First-principles data

LDA (VWN) predicts that Ge2 S3 Sc2 Se2 [P3m1, trigonal] has a theoretical bandgap of 0.87 eV.

MACE-MPA-0 (machine-learned potential) predicts that PdNiGeSi [Pmn21] (remark: without LO-TO splitting) has a top zone-centre optical mode of 307 1/cm.

r2SCAN+D3(BJ) predicts that Se11 Te1 [C2, monoclinic] has a harmonic mean of the directional hole effective masses of 0.364 m₀, a highest Γ-point phonon frequency of the simulation cell of 246.9 1/cm and an enthalpy of mixing ΔH_mix with respect to pure P3121 tellurium and P3121 selenium of 2.587 meV atom⁻¹.

PET-OMat-S+D3(BJ) (machine-learned potential) gives Al2 N4 Sc1 Y1 [Pmm2, orthorhombic] a highest Γ-point phonon frequency of the simulation cell of 715.3 1/cm.

DFT-LDA gives Se4 Sn1 Ti1 [P21/m, monoclinic] (remark: doubtful: it includes the strain energy of another functional's geometry) a formation energy of -0.69 eV atom⁻¹.

r²SCAN gives Al2 Cd2 In1 O8 Sc1 [Pm, monoclinic] (remark: doubtful: it includes the strain energy of another functional's geometry) a formation energy of -2.46 eV atom⁻¹.

GGA-PBE gives GeSi5 [Imm2] a formation energy of 0.01 eV atom⁻¹.

PET-OMat-S (machine-learned potential) gives ordered Bi2Te0.5Se0.5 [P-3m1, trigonal] a Voigt–Reuss–Hill shear modulus of 11.53 GPa, a Hill Young's modulus EH of 31.52 GPa, an elastic stiffness coefficient c11 of 58.76 GPa, an elastic stiffness coefficient c12 of 29.67 GPa, an elastic stiffness coefficient c13 of 31.30 GPa and an elastic stiffness coefficient c33 of 54.99 GPa.

SevenNet-l3i5 (machine-learned potential) gives In4 N1 P3 [R3m, rhombohedral] a mean atomic volume of 23.4 Å3/atom.

GGA-PBEsol predicts that Mg2 S1 Se1 Te2 Zn2 [Pm, monoclinic] has a formation energy of -0.77 eV atom⁻¹.

GGA-PBEsol gives the (001) rocksalt vanadium monocarbide surface (d_slab = 16.6 Å) (remark: doubtful: it includes the strain energy of another functional's geometry) a surface energy σ of 1.52 J/m^2. In the lab, VC (Fm-3m) shows a mean surface energy of 1.35 J/m².

GGA-PBEsol gives the (11-20) Ag1 Ca1 Ga1 Sb2 surface [P3m1, trigonal] (d_slab = 9.1 Å) an E_vac − E_VBM of 3.98 eV.

GGA-PBEsol predicts that Ta3 V1 [Fm-3m, cubic] has a density of 14.86 g cm⁻³, an average nearest-neighbor distance of 2.783 Å, an a-axis length of 6.426 Å, an average bond length from V to its 8 closest atoms of 2.783 Å and an average bond length from Ta to its 8 closest atoms of 2.783 Å.

DFT-LDA predicts that Mn substituting for Si (site 4 of 6) in Si6Ge5Sn [P3m1] (1 in 18) (remark: doubtful: the moment doesn't fit the electron count, so bands are partly filled on this k-mesh) has a total magnetization of the cell of 2.876 Bohr magnetons and a largest atomic spin magnetic moment of 2.791 Bohr magnetons.

HSE06@PBE gives a nanosheet of thallous iodide [Cmcm, orthorhombic] (number of layers: 4) an E_vac − E_VBM of 5.46 eV. Experimentally, TlI (Cmcm) has an ionisation energy of 5.6 eV (photoelectric emission).

GGA-PBE gives ordered Ga0.5Al0.5Sb [P3m1, trigonal] an a-axis length of 4.389 Å and a cell length c of 7.222 Å.

GGA-PBE predicts that a sheet of WMoS4 [Cm] (1 layer) has an E_vac − E_VBM of 5.81 eV.

PET-OMAD-S (machine-learned potential) gives the (001) rocksalt hafnium monocarbide surface (d_slab = 16.1 Å) a surface energy σ of 1.91 J/m^2. Experimentally, HfC (phase not stated) has a mean surface energy of 1.825 J/m² (1773 K, multiphase equilibrium).

r²SCAN gives the neutral point defect V_O (site 2 of 2) in Ge1 Hf1 O4 [P63mc, hexagonal] (relative to the pure elements, supercell of 36 atoms) an E_f of 4.43 eV.

WC predicts that the (11-20) Pt1 Te1 surface [R-3m, rhombohedral] (d_slab = 4.0 Å) has a DOS within ~0.2 eV of EF of 0.703 states/eV per atom.

GGA-PBEsol predicts that the (110) Ag1 Ru3 surface [P4/mmm, tetragonal] (d_slab = 3.8 Å) has a surface energy σ of 2.58 J/m^2.

GGA-PBEsol predicts that the (11-20) surface of PbGe [P3m1] (5.8 Å film) has an average nearest-neighbor distance of 2.773 Å, a slab thickness between the outermost nuclei of 4.755 Å and a minimum atomic pair distance r_min of 2.507 Å.

GGA-PBEsol gives the neutral point defect V_Ti (next to 3 C and 3 N) in C1 N2 Ti3 [P-3m1, trigonal] (24-atom host supercell) a DOS within ~0.4 eV of EF of 0.251 states/eV per atom.

GGA-PBEsol predicts that the (110) surface of B2 AuMg [Pm-3m] (4.6 Å film) has an average nearest-neighbor distance of 2.779 Å, a slab thickness between the outermost nuclei of 2.459 Å and a minimum atomic pair distance r_min of 2.779 Å.

PBE+D3(BJ)+U gives the (111) surface of Cu2O [Pn-3m] (4.8 Å film) (remark: doubtful: it includes the strain energy of another functional's geometry) a surface energy σ of 1.10 J/m^2.

rVV10 predicts that the point defect Fe_Cr in Cr2 P3 W1 [P-6m2, hexagonal] (1 of 8 replaced) has a DOS within ~0.4 eV of EF of 0.547 states/eV per atom, a spin polarization around the Fermi energy of -1.24 % and a largest atomic spin magnetic moment of 1.167 Bohr magnetons.

GGA-PBEsol gives the neutral point defect V_O (site 8 of 10) in ordered Ta1.5Nb0.5O5 [Pm, monoclinic] (28-atom host supercell) a theoretical maximum bandgap in the neighbourhood of the Fermi energy of 2.398 eV and a theoretical HOMO-LUMO energy gap ΔEHL of 0.479 eV.

PET-OMat-S (machine-learned potential) gives C1 Si4 [I-4m2, tetragonal] a mean atomic volume of 15.9 Å3/atom.

DFT-LDA predicts that the (11-20) surface of SnGeSTe [R3m] (4.1 Å film) has an electron affinity χ of 4.07 eV.

GGA-PBE gives the neutral point defect V_Al in ordered Sc0.75Al0.25N [C2/m, monoclinic] (relative to the pure elements, supercell of 32 atoms) an E_f of 7.30 eV.

GGA-PBE predicts that the (111) surface of antifluorite Mg2Sn [Fm-3m] (7.9 Å film) has a surface energy σ of 0.44 J/m^2.

GGA-PBE predicts that the neutral point defect V_As in As2 K2 S6 Sn1 [P-3, trigonal] (relative to the pure elements, supercell of 33 atoms) has an E_f of 1.39 eV.